DFT results

[SOGGA] GaCo3Mn2 (P-3m1, No. 164), neutral Co on the Ga site, calculated in a cell of 36 atoms: density of states within about 0.4 eV of the Fermi energy = 0.784 states/eV per atom, spin polarisation in the vicinity of the Fermi level = 45.29 %, cell spin magnetic moment = 53.04 μB, maximum site-projected spin moment = 2.692 μB